Relaxed structures from a DFT study of O on P's site at the intrinsic stacking fault on (111) in AlP (F-43m)

They can include metastable forms, forms that only their symmetry keeps from distorting, and reference structures, such as a clean host or a free molecule. Many lattices were held, and may come from another functional. Learned potentials proposed many of the starting structures, and made any amorphous part.

A periodic cell with the fault and a point defect at one site (96 Al, 1 O and 95 P atoms, charge +1), relaxed in r2SCAN:
192
Lattice="11.6084 -6.7021 0 0 13.4042 0 0 0 25.2968" pbc="T T T"
Al 5.789 3.338 -0.002
P 9.67 -3.355 2.347
P 3.864 -0.007 2.349
P 11.606 -0.015 2.339
P 1.929 3.345 2.349
P 9.674 3.345 2.349
P 7.736 6.7 2.349
P 1.932 10.048 2.346
P 5.792 10.054 2.338
P 7.736 -0.005 2.358
P 5.801 3.346 2.363
P 3.867 6.697 2.358
P 11.605 6.697 2.35
Al 11.604 -4.472 3.145
Al 5.8 -1.121 3.147
Al 9.673 -1.122 3.147
Al 3.864 2.227 3.145
Al 7.74 2.23 3.149
Al 1.932 5.579 3.147
Al 5.804 5.583 3.15
Al 9.671 5.581 3.143
Al 0 8.924 3.136
Al 3.867 8.933 3.146
Al 7.731 8.937 3.136
Al 1.932 12.281 3.144
P 7.741 -4.467 5.51
P 1.938 -1.119 5.516
P 5.807 -1.12 5.519
P 9.678 -1.116 5.519
P 0.002 2.234 5.516
P 3.871 2.232 5.515
P 7.743 2.236 5.521
P 1.935 5.585 5.52
P 5.81 5.584 5.521
P 9.677 5.585 5.515
P 0.004 8.933 5.51
P 3.875 8.936 5.519
Al 9.676 -5.584 6.304
Al 3.871 -2.235 6.312
Al 7.746 -2.235 6.309
Al 1.937 1.116 6.306
Al 5.808 1.116 6.305
Al 9.679 1.12 6.309
Al 0.002 4.466 6.312
Al 3.872 4.468 6.305
Al 7.747 4.47 6.316
Al 1.939 7.822 6.308
Al 5.812 7.819 6.309
Al 0.004 11.168 6.304
P 9.686 -5.583 8.679
P 3.875 -2.232 8.687
P 7.755 -2.235 8.684
P 1.943 1.12 8.68
P 5.814 1.119 8.678
P 9.686 1.127 8.685
P 0.007 4.468 8.688
P 3.878 4.472 8.678
P 7.756 4.476 8.694
P 1.944 7.83 8.684
P 5.822 7.821 8.685
P 0.01 11.175 8.679
Al 9.686 -3.358 9.49
Al 5.815 -3.346 9.471
Al 0.01 0.003 9.473
Al 3.878 0.005 9.475
Al 7.752 0.003 9.467
Al 1.946 3.353 9.475
Al 5.816 3.356 9.466
Al 9.694 3.361 9.492
Al 0.012 6.706 9.471
Al 3.881 6.709 9.467
Al 7.76 6.711 9.491
Al 1.937 10.064 9.49
P 7.762 0.005 11.848
P 5.823 3.359 11.845
P 3.888 6.716 11.848
P 9.695 -3.368 11.881
P 5.821 -3.342 11.852
P 0.023 0.01 11.859
P 3.883 0.01 11.86
P 1.952 3.354 11.86
P 9.712 3.373 11.884
P 0.018 6.708 11.852
P 7.78 6.721 11.883
P 1.932 10.075 11.881
Al 3.886 -2.227 12.643
Al 7.76 -2.231 12.638
Al 5.826 1.124 12.629
Al 9.694 1.127 12.639
Al 0.017 4.476 12.643
Al 3.889 4.48 12.629
Al 7.756 4.475 12.634
Al 1.95 7.832 12.638
Al 5.827 7.828 12.639
Al 9.729 -5.595 12.716
Al 1.945 1.12 12.658
Al 0.021 11.219 12.717
P 3.884 -2.224 15.023
P 7.763 -2.233 15.02
P 5.841 1.128 15.009
P 9.702 1.134 15.022
P 0.019 4.472 15.023
P 3.899 4.49 15.01
P 7.751 4.472 15.016
P 1.951 7.835 15.019
P 5.835 7.831 15.022
P 9.774 -5.619 15.141
P 1.962 1.13 15.05
P 0.023 11.272 15.141
Al 9.692 -3.353 15.807
Al 5.821 -3.338 15.797
Al 3.911 0.018 15.787
Al 7.767 0.003 15.795
Al 1.973 3.374 15.788
Al 5.818 3.356 15.798
Al 9.689 3.374 15.781
Al 0.022 6.706 15.798
Al 3.889 6.72 15.796
Al 7.768 6.699 15.781
Al 1.943 10.065 15.807
Al 0.131 0.075 16.106
O 0.423 0.242 18.005
P 9.753 -3.474 18.17
P 7.749 -0.061 18.167
P 3.853 0.02 18.152
P 11.603 -0.003 18.17
P 1.947 3.323 18.153
P 9.667 3.294 18.162
P 5.819 3.356 18.172
P 3.824 6.737 18.168
P 7.689 6.721 18.162
P 5.801 10.046 18.169
P 1.871 10.182 18.17
Al 1.767 -0.89 18.799
Al 0.115 1.972 18.798
Al 7.747 -4.45 18.98
Al 9.706 -1.193 18.958
Al 5.777 -1.13 18.959
Al 3.888 2.242 18.956
Al 7.712 2.167 18.972
Al 1.913 5.564 18.96
Al 5.736 5.591 18.972
Al 0.022 8.93 18.979
Al 3.822 8.997 18.957
Al 9.225 5.323 19.141
P 11.607 -4.561 21.2
P 1.856 12.327 21.201
P 5.778 -1.122 21.321
P 9.662 -1.15 21.319
P 3.858 2.224 21.326
P 7.728 2.212 21.335
P 11.597 2.213 21.335
P 1.92 5.56 21.322
P 5.781 5.582 21.335
P 3.838 8.938 21.318
P 7.718 8.932 21.336
P 9.652 5.57 21.381
Al 9.661 -5.568 22.111
Al 11.597 -2.301 22.056
Al 7.715 -2.237 22.125
Al 1.919 1.105 22.116
Al 5.783 1.104 22.13
Al 9.665 1.086 22.123
Al 3.851 4.451 22.13
Al 1.923 7.795 22.125
Al 5.775 7.823 22.123
Al 0.011 11.146 22.111
Al 3.809 11.189 22.055
Al 7.686 4.434 22.158
P 11.599 -2.271 24.439
P 3.835 11.176 24.439
P 7.725 -2.24 24.488
P 1.925 1.108 24.479
P 5.795 1.108 24.494
P 9.668 1.099 24.486
P 3.86 4.459 24.494
P 7.728 4.458 24.509
P 11.603 4.464 24.475
P 1.926 7.805 24.488
P 5.789 7.817 24.486
P 9.67 7.811 24.475
Al 9.665 -3.358 25.274
Al 3.858 -0.01 25.277
Al 7.73 -0.008 25.288
Al 11.603 -0.033 25.262
Al 1.923 3.34 25.277
Al 9.674 3.336 25.278
Al 3.861 6.693 25.288
Al 7.728 6.705 25.278
Al 11.603 6.696 25.28
Al 1.927 10.044 25.274
Al 5.775 10.059 25.261

A periodic cell with the fault and a point defect at one site (96 Al, 1 O and 95 P atoms, charge +1), relaxed in r2SCAN:
192
Lattice="11.6084 -6.7021 0 0 13.4042 0 0 0 25.2968" pbc="T T T"
Al 0 6.722 0.002
P 5.796 -3.342 2.341
P 3.872 0.004 2.349
P 5.816 3.36 2.341
P 7.74 6.706 2.349
P 9.673 -3.349 2.352
P 0.002 0.005 2.353
P 7.741 0.004 2.362
P 1.939 3.353 2.352
P 9.675 3.358 2.352
P 0.002 6.707 2.366
P 3.871 6.706 2.362
P 1.937 10.06 2.352
Al 7.733 -4.463 3.139
Al 1.938 -1.112 3.147
Al 5.804 -1.114 3.149
Al 0.002 2.238 3.146
Al 3.879 2.239 3.139
Al 7.742 2.239 3.15
Al 5.808 5.588 3.149
Al 9.674 5.59 3.147
Al 0.002 8.944 3.148
Al 3.87 8.942 3.15
Al 9.675 -1.116 3.153
Al 1.937 5.586 3.153
P 1.938 -1.12 5.519
P 5.808 -1.123 5.522
P 9.678 -1.123 5.524
P 0.003 2.23 5.518
P 3.875 2.23 5.513
P 7.74 2.232 5.523
P 1.936 5.579 5.525
P 5.806 5.579 5.522
P 9.676 5.582 5.519
P 0.003 8.935 5.519
P 3.874 8.934 5.523
P 7.739 8.932 5.512
Al 3.871 -2.236 6.315
Al 7.743 -2.242 6.312
Al 1.939 1.114 6.307
Al 5.805 1.11 6.312
Al 9.676 1.113 6.308
Al 0.003 4.459 6.319
Al 3.87 4.46 6.313
Al 7.742 4.466 6.315
Al 1.938 7.816 6.308
Al 5.809 7.813 6.312
Al 9.675 7.816 6.307
Al 0.003 11.168 6.309
P 7.746 -2.252 8.688
P 1.935 1.104 8.683
P 5.8 1.102 8.687
P 9.675 1.106 8.681
P 0.002 4.447 8.697
P 3.867 4.45 8.688
P 7.743 4.461 8.691
P 1.938 7.808 8.681
P 5.813 7.804 8.687
P 9.678 7.806 8.682
P 0.002 11.16 8.683
P 3.87 11.163 8.691
Al 9.676 -3.375 9.495
Al 3.862 -0.009 9.494
Al 7.739 -0.015 9.471
Al 1.937 3.327 9.496
Al 5.807 3.338 9.475
Al 9.678 3.339 9.479
Al 0.002 6.688 9.468
Al 3.873 6.687 9.471
Al 7.751 6.693 9.494
Al 1.935 10.041 9.479
Al 5.805 10.04 9.475
Al 0.002 13.392 9.477
P 0.001 6.681 11.848
P 9.677 -3.398 11.887
P 3.847 -0.011 11.885
P 7.735 -0.024 11.852
P 1.934 3.305 11.888
P 5.807 3.331 11.855
P 9.679 3.333 11.864
P 3.876 6.678 11.852
P 7.763 6.691 11.885
P 1.931 10.035 11.864
P 5.804 10.033 11.855
P 0.001 13.378 11.863
Al 7.741 -2.259 12.642
Al 5.799 1.096 12.642
Al 9.671 1.093 12.632
Al 0.001 4.448 12.637
Al 3.869 4.443 12.642
Al 7.74 4.448 12.647
Al 1.938 7.795 12.632
Al 5.81 7.798 12.642
Al 3.87 11.15 12.647
Al 1.901 1.073 12.721
Al 9.709 7.775 12.72
Al 0.001 11.157 12.662
P 7.741 -2.268 15.025
P 5.795 1.094 15.023
P 9.666 1.079 15.012
P 3.866 4.434 15.025
P 7.742 4.449 15.027
P -0.001 4.455 15.019
P 1.941 7.781 15.012
P 5.812 7.796 15.023
P 3.865 11.151 15.027
P 1.856 1.046 15.145
P 9.751 7.748 15.145
P -0.001 11.138 15.054
Al 9.688 -3.376 15.784
Al 3.86 -0.015 15.811
Al 7.729 -0.027 15.799
Al 1.919 3.326 15.784
Al 5.809 3.329 15.801
Al 9.669 3.305 15.791
Al -0.001 6.687 15.801
Al 3.877 6.675 15.799
Al 7.747 6.687 15.811
Al 1.938 10.007 15.791
Al 5.798 10.031 15.801
Al -0.001 13.252 16.109
O 11.607 6.21 18.007
P 5.805 -3.346 18.172
P 9.628 -3.317 18.165
P 3.722 -0.009 18.174
P 7.682 0.021 18.171
P 11.607 -0.016 18.175
P 1.977 3.385 18.165
P 5.8 3.356 18.173
P 9.7 3.353 18.156
P 3.924 6.723 18.171
P 7.884 6.693 18.174
P 1.906 10.055 18.156
Al 9.955 5.614 18.802
Al 1.651 12.316 18.802
Al 5.723 -1.107 18.961
Al 9.63 -1.061 18.976
Al 3.882 2.217 18.984
Al 11.607 2.213 18.96
Al 7.742 2.263 18.963
Al 1.975 5.641 18.976
Al 5.883 5.595 18.961
Al 7.724 8.919 18.983
Al 3.864 8.965 18.963
Al 11.607 -3.95 19.145
P 1.857 -1.069 21.205
P 9.749 5.633 21.204
P 7.728 -4.448 21.339
P 5.783 -1.091 21.322
P 9.661 -1.095 21.339
P 3.878 2.254 21.339
P 7.749 2.259 21.325
P 1.945 5.607 21.339
P 5.823 5.612 21.321
P -0.001 8.951 21.33
P 3.857 8.961 21.325
P -0.001 2.262 21.385
Al 3.819 -2.191 22.059
Al 7.718 -2.211 22.126
Al 1.958 1.12 22.114
Al 5.816 1.139 22.128
Al 9.675 1.142 22.134
Al 3.889 4.492 22.126
Al 7.787 4.511 22.058
Al 1.931 7.844 22.134
Al 5.791 7.842 22.128
Al 9.649 7.822 22.114
Al -0.001 11.191 22.119
Al -0.001 4.532 22.161
P 3.845 -2.208 24.442
P 7.764 4.494 24.442
P 9.676 -5.578 24.478
P 7.73 -2.22 24.489
P 1.933 1.124 24.478
P 5.809 1.132 24.491
P 9.674 1.129 24.498
P 0 4.483 24.512
P 3.879 4.482 24.489
P 1.935 7.831 24.498
P 5.799 7.834 24.491
P 0 11.183 24.482
Al 5.782 -3.33 25.264
Al 9.664 -3.343 25.28
Al 0 0.008 25.283
Al 3.871 0.011 25.277
Al 7.739 0.012 25.291
Al 1.946 3.359 25.281
Al 5.827 3.373 25.264
Al 9.674 3.367 25.28
Al 3.87 6.714 25.292
Al 7.739 6.713 25.277
Al 1.935 10.069 25.28

A periodic cell with the fault and a point defect at one site (96 Al, 1 O and 95 P atoms, charge +1), relaxed in r2SCAN:
192
Lattice="11.6084 -6.7021 0 0 13.4042 0 0 0 25.2968" pbc="T T T"
Al 9.693 -3.335 0.004
Al 3.876 -0.025 0.004
Al 7.74 -0.001 0.004
Al 1.918 3.367 0.004
Al 9.651 3.358 0.004
Al 3.871 6.702 0.004
Al 7.734 6.677 0.004
Al 1.96 10.06 0.004
P 9.744 -3.475 2.368
P 5.792 -3.344 2.359
P 3.73 0.001 2.368
P 7.74 -0.001 2.372
P 1.867 3.227 2.368
P 5.819 3.358 2.359
P 9.747 3.471 2.368
P 0.001 6.685 2.359
P 3.871 6.701 2.372
P 7.881 6.703 2.368
P 1.864 10.173 2.368
O 0 0 2.864
Al 7.737 -4.467 3.144
Al 9.691 -1.182 3.145
Al 5.742 -1.1 3.145
Al 3.874 2.235 3.144
Al 7.788 2.279 3.145
Al 1.92 5.52 3.145
Al 5.869 5.602 3.145
Al 0.001 8.931 3.144
Al 3.823 8.982 3.145
Al 1.655 -0.956 3.176
Al 0.001 1.909 3.177
Al 9.955 5.746 3.177
P 7.741 -4.469 5.512
P 1.902 -1.098 5.517
P 5.794 -1.109 5.507
P 9.673 -1.13 5.507
P 0.001 2.196 5.518
P 3.869 2.233 5.512
P 7.752 2.24 5.507
P 1.937 5.572 5.506
P 5.815 5.593 5.507
P 9.707 5.604 5.517
P 0.001 8.938 5.512
P 3.858 8.942 5.507
Al 9.67 -5.582 6.34
Al 3.857 -2.226 6.285
Al 7.731 -2.235 6.299
Al 1.94 1.12 6.34
Al 5.808 1.125 6.3
Al 9.679 1.11 6.299
Al 0.001 4.453 6.285
Al 3.879 4.467 6.299
Al 7.752 4.476 6.285
Al 1.93 7.812 6.299
Al 5.801 7.827 6.299
Al 0.001 11.165 6.34
P 9.67 -5.582 8.694
P 3.86 -2.227 8.656
P 7.734 -2.231 8.666
P 1.938 1.121 8.694
P 5.807 1.122 8.666
P 9.674 1.114 8.665
P 0 4.459 8.656
P 3.874 4.471 8.665
P 7.748 4.475 8.656
P 1.933 7.816 8.665
P 5.8 7.824 8.666
P 0 11.169 8.694
Al 5.797 -3.345 9.459
Al 9.67 -3.343 9.47
Al 0 0.002 9.48
Al 3.876 0.002 9.47
Al 7.739 0.002 9.464
Al 9.67 3.347 9.47
Al 1.938 3.359 9.469
Al 5.811 3.357 9.459
Al 0 6.696 9.459
Al 3.869 6.704 9.464
Al 7.732 6.704 9.47
Al 1.938 10.049 9.47
P 5.801 -3.347 11.836
P 9.672 -3.345 11.843
P 3.871 0.002 11.843
P 7.738 0.003 11.839
P 11.607 0.001 11.836
P 1.934 3.357 11.843
P 5.805 3.355 11.836
P 9.67 3.352 11.843
P 3.868 6.705 11.839
P 7.735 6.704 11.843
P 1.936 10.054 11.843
P 11.607 -6.699 11.851
Al 9.67 -5.581 12.634
Al 3.869 -2.232 12.635
Al 7.735 -2.23 12.632
Al 11.607 -2.23 12.635
Al 1.936 1.121 12.634
Al 5.805 1.121 12.632
Al 9.673 1.117 12.632
Al 3.871 4.472 12.632
Al 7.737 4.47 12.635
Al 11.607 4.468 12.634
Al 1.933 7.819 12.632
Al 5.801 7.823 12.632
P 9.671 -5.582 15.012
P 3.868 -2.231 15.013
P 7.735 -2.231 15.01
P 11.607 -2.232 15.012
P 1.935 1.121 15.012
P 5.804 1.121 15.01
P 9.673 1.118 15.01
P 3.87 4.471 15.01
P 7.738 4.471 15.012
P 11.607 4.469 15.012
P 1.933 7.82 15.01
P 5.801 7.823 15.01
Al 11.607 -6.699 15.791
Al 5.802 -3.348 15.796
Al 9.671 -3.347 15.794
Al 3.87 0.004 15.794
Al 7.738 0.003 15.795
Al 11.607 0.001 15.795
Al 1.935 3.355 15.794
Al 5.804 3.354 15.795
Al 9.672 3.351 15.794
Al 3.868 6.705 15.795
Al 7.736 6.706 15.794
Al 1.934 10.053 15.794
P 5.801 -3.348 18.17
P 9.671 -3.347 18.169
P -0.001 0.002 18.166
P 3.872 0.002 18.169
P 7.738 0.002 18.169
P 9.672 3.35 18.169
P 1.936 3.355 18.169
P 5.806 3.354 18.17
P -0.001 6.701 18.17
P 3.869 6.704 18.169
P 7.735 6.705 18.169
P 1.935 10.052 18.169
Al 7.735 -4.464 18.947
Al 1.936 -1.116 18.941
Al -0.001 2.238 18.941
Al 3.872 2.238 18.947
Al 9.671 5.586 18.941
Al -0.001 8.934 18.947
Al 5.806 -1.115 18.956
Al 9.672 -1.113 18.956
Al 7.737 2.233 18.956
Al 1.936 5.589 18.956
Al 5.801 5.587 18.956
Al 3.87 8.935 18.956
P 7.725 -4.459 21.326
P 1.94 -1.119 21.321
P 5.809 -1.118 21.334
P 9.673 -1.112 21.334
P 0 2.24 21.321
P 3.884 2.243 21.326
P 7.736 2.231 21.334
P 1.936 5.59 21.334
P 5.8 5.584 21.334
P 9.67 5.583 21.321
P 0 8.92 21.326
P 3.873 8.934 21.334
Al 9.661 -5.577 22.064
Al 3.877 -2.238 22.112
Al 7.745 -2.23 22.129
Al 1.949 1.125 22.063
Al 5.806 1.111 22.129
Al 9.668 1.12 22.128
Al 0 4.476 22.112
Al 3.865 4.473 22.129
Al 7.733 4.465 22.112
Al 1.941 7.822 22.128
Al 5.804 7.813 22.129
Al 0 11.155 22.064
P 9.638 -5.564 24.467
P 3.88 -2.24 24.487
P 7.75 -2.237 24.507
P 1.973 1.138 24.466
P 5.798 1.109 24.507
P 9.672 1.126 24.507
P 0.001 4.478 24.487
P 3.861 4.465 24.507
P 7.731 4.462 24.487
P 1.938 7.829 24.507
P 5.813 7.811 24.507
P 0.001 11.127 24.466
Al 0.001 0 24.757
Al 5.813 -3.356 25.29
Al 5.798 3.346 25.29
Al 0.001 6.711 25.29

A periodic cell with the fault and a point defect at one site (96 Al, 1 O and 95 P atoms, charge +1), relaxed in r2SCAN:
192
Lattice="11.6084 -6.7021 0 0 13.4042 0 0 0 25.2968" pbc="T T T"
Al 0.127 0.075 0.289
O 0.418 0.242 2.191
P 3.847 0.019 2.338
P 1.939 3.323 2.338
P 9.659 3.294 2.348
P 7.681 6.719 2.348
P 9.749 -3.475 2.356
P 7.741 -0.061 2.354
P 11.595 -0.003 2.353
P 5.811 3.356 2.355
P 3.817 6.736 2.354
P 5.794 10.045 2.353
P 1.864 10.181 2.356
Al 1.761 -0.89 2.985
Al 0.108 1.97 2.985
Al 9.698 -1.193 3.143
Al 5.77 -1.132 3.145
Al 3.88 2.241 3.141
Al 1.904 5.564 3.145
Al 3.815 8.997 3.143
Al 7.74 -4.45 3.163
Al 7.703 2.167 3.158
Al 5.728 5.589 3.158
Al 0.015 8.93 3.163
Al 9.219 5.324 3.329
P 11.597 -4.562 5.387
P 1.847 12.326 5.387
P 9.653 -1.151 5.504
P 5.769 -1.124 5.507
P 3.848 2.223 5.51
P 7.718 2.21 5.521
P 11.588 2.213 5.519
P 1.91 5.56 5.507
P 5.772 5.58 5.521
P 3.829 8.936 5.504
P 7.71 8.93 5.519
P 9.642 5.568 5.568
Al 11.588 -2.302 6.241
Al 3.8 11.188 6.241
Al 9.652 -5.569 6.296
Al 7.706 -2.239 6.309
Al 1.909 1.103 6.301
Al 5.773 1.103 6.314
Al 9.656 1.085 6.307
Al 3.841 4.449 6.314
Al 7.676 4.432 6.343
Al 1.913 7.794 6.309
Al 5.767 7.822 6.307
Al 0.002 11.144 6.296
P 11.589 -2.273 8.624
P 3.825 11.174 8.624
P 7.715 -2.242 8.671
P 1.915 1.107 8.664
P 5.784 1.107 8.677
P 9.658 1.098 8.669
P 3.85 4.457 8.677
P 7.718 4.457 8.693
P 11.593 4.462 8.659
P 1.915 7.804 8.671
P 5.779 7.816 8.669
P 9.66 7.81 8.66
Al 9.655 -3.36 9.465
Al 3.847 -0.012 9.467
Al 7.72 -0.01 9.475
Al 11.592 -0.034 9.451
Al 1.912 3.339 9.467
Al 5.778 3.337 9.484
Al 9.664 3.335 9.468
Al 3.851 6.692 9.475
Al 7.719 6.703 9.468
Al 11.594 6.695 9.469
Al 1.917 10.043 9.465
Al 5.766 10.057 9.451
P 9.663 -3.356 11.84
P 3.856 -0.008 11.843
P 7.728 -0.004 11.848
P 11.598 -0.015 11.831
P 1.92 3.345 11.843
P 9.666 3.345 11.842
P 3.86 6.696 11.848
P 7.729 6.7 11.842
P 11.597 6.696 11.843
P 1.925 10.048 11.84
P 5.785 10.053 11.831
P 5.793 3.346 11.854
Al 7.725 -2.241 12.636
Al 11.597 -2.24 12.648
Al 1.924 1.112 12.642
Al 5.792 1.109 12.644
Al 9.669 1.109 12.638
Al 3.856 4.462 12.644
Al 7.732 4.465 12.643
Al 11.601 4.463 12.642
Al 1.921 7.812 12.636
Al 5.794 7.82 12.638
Al 9.664 7.816 12.642
Al 3.857 11.165 12.648
P 9.674 -5.584 15.02
P 7.738 -2.237 15.015
P 11.606 -2.229 15.027
P 1.933 1.117 15.021
P 5.8 1.115 15.021
P 9.674 1.119 15.017
P 3.865 4.467 15.021
P 7.738 4.469 15.022
P 1.931 7.821 15.015
P 5.806 7.82 15.017
P 0.001 11.172 15.02
P 3.871 11.167 15.027
Al 5.81 -3.354 15.817
Al 9.672 -3.351 15.812
Al 0 0.001 15.811
Al 3.867 -0.001 15.814
Al 7.739 -0.001 15.801
Al 1.931 3.351 15.813
Al 5.801 3.35 15.807
Al 9.676 3.353 15.811
Al -0.001 6.71 15.817
Al 3.868 6.704 15.801
Al 7.741 6.704 15.811
Al 1.934 10.053 15.812
P 5.825 -3.354 18.194
P 9.682 -3.345 18.188
P 0.008 0.006 18.186
P 3.874 0.002 18.188
P 7.746 0.004 18.174
P 1.938 3.356 18.188
P 5.806 3.353 18.181
P 9.683 3.361 18.187
P 0.007 6.723 18.194
P 3.876 6.708 18.174
P 7.752 6.707 18.187
P 1.943 10.06 18.188
Al 7.763 -4.471 18.996
Al 1.939 -1.113 18.979
Al 5.815 -1.115 18.966
Al 9.683 -1.107 18.967
Al 0.005 2.237 18.979
Al 3.872 2.237 18.975
Al 7.746 2.239 18.959
Al 1.941 5.595 18.966
Al 5.811 5.591 18.959
Al 9.686 5.594 18.982
Al 3.881 8.941 18.967
Al 0.008 8.96 18.996
P 5.823 -1.114 21.34
P 9.689 -1.102 21.342
P 7.754 2.243 21.332
P 1.946 5.602 21.34
P 5.818 5.595 21.332
P 3.889 8.944 21.341
P 7.787 -4.478 21.384
P 1.947 -1.107 21.359
P 0.014 2.242 21.359
P 3.875 2.239 21.355
P 9.693 5.597 21.366
P 0.015 8.985 21.384
Al 3.888 -2.227 22.127
Al 7.76 -2.229 22.127
Al 1.939 1.121 22.147
Al 5.822 1.124 22.116
Al 9.69 1.134 22.125
Al 0.014 4.482 22.127
Al 3.883 4.482 22.116
Al 7.749 4.475 22.114
Al 1.949 7.837 22.127
Al 5.826 7.827 22.125
Al 9.728 -5.596 22.203
Al 0.016 11.225 22.203
P 3.881 -2.224 24.501
P 7.761 -2.23 24.5
P 1.959 1.132 24.533
P 5.836 1.128 24.489
P 9.694 1.137 24.501
P 0.013 4.475 24.501
P 3.894 4.492 24.489
P 7.747 4.474 24.49
P 1.948 7.837 24.5
P 5.831 7.829 24.501
P 9.77 -5.617 24.623
P 0.019 11.271 24.623
Al 9.687 -3.351 25.29
Al 5.818 -3.338 25.277
Al 3.907 0.018 25.27
Al 7.762 0.005 25.28
Al 1.968 3.377 25.27
Al 5.813 3.358 25.277
Al 9.684 3.376 25.265
Al 0.017 6.71 25.277
Al 3.884 6.721 25.28
Al 7.765 6.7 25.265
Al 1.941 10.067 25.29

A periodic cell with the fault and a point defect at one site (96 Al, 1 O and 95 P atoms, charge +1), relaxed in r2SCAN:
192
Lattice="11.6084 -6.7021 0 0 13.4042 0 0 0 25.2968" pbc="T T T"
Al 0 13.256 0.291
O 11.606 6.219 2.194
P 9.63 -3.315 2.348
P 1.976 3.388 2.348
P 9.699 3.357 2.339
P 1.906 10.06 2.339
P 5.806 -3.343 2.353
P 3.723 -0.007 2.356
P 7.683 0.024 2.355
P 11.607 -0.013 2.355
P 5.799 3.36 2.353
P 3.923 6.726 2.354
P 7.883 6.695 2.356
Al 9.954 5.618 2.987
Al 1.651 12.321 2.986
Al 5.724 -1.105 3.143
Al 11.607 2.217 3.141
Al 7.741 2.267 3.145
Al 5.882 5.598 3.143
Al 3.865 8.969 3.145
Al 9.632 -1.058 3.157
Al 3.882 2.22 3.163
Al 1.974 5.644 3.157
Al 7.724 8.922 3.163
Al -0.001 2.751 3.327
P 1.857 -1.066 5.388
P 9.748 5.636 5.389
P 7.728 -4.445 5.519
P 5.783 -1.088 5.504
P 9.661 -1.092 5.52
P 3.877 2.257 5.519
P 7.748 2.262 5.507
P 11.607 2.253 5.51
P 1.944 5.61 5.52
P 5.822 5.614 5.504
P 3.857 8.964 5.507
P 11.607 -4.437 5.567
Al 3.819 -2.188 6.242
Al 7.786 4.514 6.242
Al 7.718 -2.208 6.307
Al 11.607 -2.167 6.343
Al 1.957 1.123 6.296
Al 5.814 1.143 6.309
Al 9.675 1.146 6.314
Al 3.888 4.494 6.307
Al 11.607 4.492 6.301
Al 1.931 7.848 6.314
Al 5.791 7.845 6.309
Al 9.648 7.825 6.296
P 3.844 -2.204 8.624
P 7.762 4.498 8.624
P 9.675 -5.575 8.659
P 7.729 -2.217 8.669
P 1.932 1.127 8.659
P 5.808 1.135 8.672
P 9.673 1.134 8.677
P -0.001 4.486 8.693
P 3.877 4.485 8.669
P 1.934 7.836 8.677
P 5.799 7.837 8.672
P -0.001 11.186 8.664
Al 5.782 -3.326 9.451
Al 9.663 -3.341 9.468
Al -0.001 0.01 9.47
Al 3.869 0.014 9.465
Al 7.739 0.015 9.475
Al 1.944 3.361 9.468
Al 5.825 3.376 9.451
Al 9.673 3.371 9.468
Al -0.001 6.726 9.484
Al 3.868 6.717 9.475
Al 7.738 6.716 9.465
Al 1.934 10.072 9.468
P 5.796 -3.341 11.831
P 9.672 -3.348 11.842
P 0.001 0.007 11.843
P 3.87 0.005 11.84
P 7.74 0.005 11.848
P 1.937 3.355 11.842
P 5.813 3.361 11.831
P 9.673 3.361 11.843
P 3.869 6.708 11.848
P 7.739 6.707 11.84
P 1.936 10.063 11.843
P 0 6.709 11.855
Al 9.673 -5.582 12.642
Al 3.87 -2.227 12.648
Al 7.735 -2.232 12.638
Al 1.937 1.12 12.642
Al 5.805 1.126 12.636
Al 9.673 1.126 12.645
Al 0 4.47 12.643
Al 3.875 4.47 12.638
Al 7.74 4.475 12.648
Al 1.936 7.828 12.645
Al 5.804 7.828 12.636
Al 0 11.176 12.643
P 7.741 -2.241 15.017
P 1.936 1.11 15.02
P 5.803 1.114 15.015
P 9.674 1.116 15.021
P 0.001 4.463 15.022
P 3.87 4.461 15.017
P 7.736 4.462 15.027
P 1.937 7.818 15.021
P 5.808 7.816 15.015
P 9.675 7.812 15.02
P 0.001 11.166 15.021
P 3.876 11.164 15.027
Al 9.675 -3.36 15.811
Al 3.871 -0.005 15.812
Al 7.738 -0.005 15.802
Al 1.936 3.343 15.811
Al 5.799 3.342 15.817
Al 9.674 3.348 15.814
Al 0.001 6.699 15.807
Al 3.873 6.697 15.802
Al 7.74 6.697 15.812
Al 5.812 10.044 15.817
Al 1.937 10.051 15.814
Al 0.002 13.398 15.811
P 9.679 -3.369 18.187
P 3.871 -0.015 18.188
P 7.739 -0.013 18.175
P 1.933 3.333 18.187
P 5.792 3.33 18.194
P 9.674 3.341 18.188
P 0.001 6.695 18.181
P 3.872 6.689 18.175
P 7.741 6.686 18.188
P 1.938 10.044 18.188
P 5.82 10.032 18.194
P 0.002 13.39 18.186
Al 5.809 -1.135 18.967
Al 9.675 -1.131 18.959
Al 0.002 2.214 18.982
Al 3.856 2.21 18.996
Al 7.736 2.219 18.966
Al 1.936 5.571 18.959
Al 5.803 5.568 18.967
Al 9.676 5.574 18.979
Al 0.001 8.928 18.976
Al 3.875 8.921 18.966
Al 7.756 8.912 18.996
Al 1.936 12.277 18.979
P 5.81 -1.142 21.341
P 9.673 -1.138 21.332
P 7.732 2.213 21.34
P 1.936 5.565 21.333
P 5.8 5.56 21.341
P 3.878 8.915 21.34
P 0.001 2.207 21.366
P 3.837 2.193 21.384
P 9.676 5.565 21.36
P 0.001 8.926 21.356
P 7.773 8.895 21.384
P 1.934 12.267 21.36
Al 7.745 -2.26 22.125
Al 5.798 1.092 22.127
Al 9.67 1.095 22.116
Al 3.864 4.442 22.125
Al 7.735 4.445 22.127
Al 0 4.452 22.114
Al 1.939 7.797 22.116
Al 5.812 7.794 22.127
Al 3.875 11.147 22.127
Al 0.001 11.162 22.149
Al 1.897 1.072 22.203
Al 9.712 7.774 22.203
P 7.745 -2.266 24.501
P 5.796 1.092 24.5
P 9.666 1.081 24.489
P 3.863 4.437 24.501
P 7.74 4.45 24.5
P -0.001 4.455 24.49
P 1.941 7.783 24.489
P 5.812 7.794 24.5
P 0 11.14 24.535
P 3.868 11.152 24.501
P 1.858 1.046 24.623
P 9.75 7.748 24.624
Al 9.689 -3.376 25.265
Al 3.862 -0.016 25.29
Al 7.731 -0.026 25.28
Al 1.918 3.326 25.264
Al 5.806 3.329 25.277
Al 9.669 3.307 25.27
Al -0.001 6.688 25.277
Al 3.876 6.677 25.28
Al 7.746 6.687 25.29
Al 1.939 10.009 25.271
Al 5.802 10.031 25.278
